Computed values

CsBrF6 (space group R-3, rhombohedral), -0.75% [0001] uniaxial strain by PBE+D3(BJ) → computed energy band gap 3.97 eV
Ti2Mo2CN3 (space group Imm2, orthorhombic), shear strain of +6.75% between the [001] and [100] directions by PBE+D2 → computed energy band gap 0.00 eV